Computed values

formula, symmetry, case, theory, remark, result
Sr(PF₆)F, "P1̄, no. 2", mobile holes (h⁺), r2SCAN + SOC, -, Seebeck coefficient α for a doping density of 1e+18/cm³ at 600 K 748 μV/K; Seebeck coefficient α for a doping density of 1e+19/cm³ at 600 K 550 μV/K; Seebeck coefficient α for a doping density of 1e+20/cm³ at 600 K 351 μV/K; Seebeck coefficient α for a doping density of 1e+21/cm³ at 600 K 151 μV/K
rhombohedral Sb, "R3̄m, no. 166", -, r2SCAN+rVV10, -, root-mean-square displacement of Sb along one axis at 0 K 0.041 Å
Cd4TeSe3, R3m, -, r2SCAN+rVV10, -, average frequency weighted by the Cd partial VDOS 98 cm^-1; average frequency weighted by the Te partial VDOS 112 cm^-1; average frequency weighted by the Se partial VDOS 144 cm^-1
AgBiTe₂, "R3̄m, no. 166", mobile holes (h⁺), HSE06 + SOC, -, (PF/τ)_max (300 K) 51 ×10¹⁰ W/(m K² s); (PF/τ)_max (600 K) 130 ×10¹⁰ W/(m K² s); (PF/τ)_max (900 K) 190 ×10¹⁰ W/(m K² s)
BaSrNI, "R3̄m, no. 166", 300 K, r2SCAN+rVV10, -, cubic anharmonic force as a percentage of the harmonic force at classical thermal displacements 18; four-phonon scattering as a percentage of all scattering of heat-carrying phonons 10; Wigner coherence term as a percentage of total κL 9
KCd(NO2)3, R3, electrons, HSE06 + SOC, "The electrons are so heavy that they may hop rather than move in bands, which the calculation assumes", Seebeck coefficient α for a doping density of 1e+18/cm³ at 600 K -854 μV/K; Seebeck coefficient α for a doping density of 1e+19/cm³ at 600 K -655 μV/K; Seebeck coefficient α for a doping density of 1e+20/cm³ at 600 K -456 μV/K; Seebeck coefficient α for a doping density of 1e+21/cm³ at 600 K -256 μV/K
Sr3Al2As4, C2/c, -, r2SCAN + SOC, -, 900 K thermoelectric power (TEP) without doping 206 μV/K
Rb₂P₂S₆, "Immm, no. 71", -, r2SCAN+rVV10, -, root-mean-square displacement of Rb along one axis at 0 K 0.057 Å; root-mean-square displacement of P along one axis at 0 K 0.053 Å; root-mean-square displacement of S along one axis at 0 K 0.064 Å